{"compound": "oxygen interstitial (O_i) in the vicinity of the SiO2–4H-SiC(1-100) interface", "system": "5.5 Å from interface 2 inside 4H-SiC, 1 C + 1 Si bonds in charge state 0, 4 Si bonds in charge state -2", "method": "TASK", "remark": "one site in one model; shallow levels aren't counted; its depth differs with its charge", "stable charge with the Fermi level at the VBM of 4H-SiC [e]": 0.00, "stable charge with the Fermi level at the CBM of 4H-SiC [e]": -2}
{"compound": "O vacancy with added H near the Al2O3/4H-SiC(0001) interface", "system": "0.8 Å inside the amorphous Al2O3 layer from interface 1, which it forms with the Si face ((0001)) of 4H-SiC", "method": "HSE06", "remark": "one site in one model; shallow levels aren't counted; the passivant doesn't stay bonded at the defect; includes a wider rearrangement of the stack", "stable charge with the Fermi level at the VBM of 4H-SiC [e]": 3, "stable charge with the Fermi level at the CBM of 4H-SiC [e]": -1}